Simulation summary

1. AgCrTeF2 (P4/mmm, tetragonal), ++− spin pattern: DFT (LDA) average DOS within approximately ±0.4 eV of the Fermi level 0.389 states/eV per atom, spin polarisation in the vicinity of the Fermi level 17.52 %, largest atomic spin magnetic moment 2.658 μB
2. ZnLuAlTe4 (I-4, tetragonal): BEEF-vdW mean atomic volume 36 Å³/atom